We ran DFT-r2SCAN on interstitial Cl in amorphous InGaZnO4 of low density (5.53 g/cm³) (charge -1, as a chloride ion, with Cl bonded to Zn at 2.30 Å, Zn at 2.51 Å, In at 2.77 Å) (remark: a learned potential made the glass) and found that its highest harmonic frequency from a partial Hessian of the defect atoms only is 262 cm-1 and its net atomic charge of that Cl from Bader analysis is -0.67 e.

When As on Si's site next to N on O's site in alpha-quartz SiO2 [P3221] (in its lowest form at each charge) is calculated with DFT-r2SCAN (remark: not checked against measurements), the ΔV_rel (q = +1, EF = EV) is -3.3 Å3 and the charge-state +1 relaxation volume, Fermi level pinned to the conduction band edge is 11.6 Å3.